First-principles data

When a freestanding (101)-oriented tetragonal HfO$_2$ (P42/nmc) thin film with a thickness of 6 cation layers (indexed on a 3.6 × 3.6 × 5.2 Å cell, 1×2 cell, bare, doped with 1 Si for Hf per 89 Å² cell, dopants in the outermost cation layer) is calculated with PBEsol on r2SCAN+rVV10 geometries (remark: the same calculation in r2SCAN+rVV10 missed its lab check; the doped film is only metastable), the silicon segregation energy ΔE$_{seg}$ (zero at the film center, negative = more stable) is -0.208 eV per Si.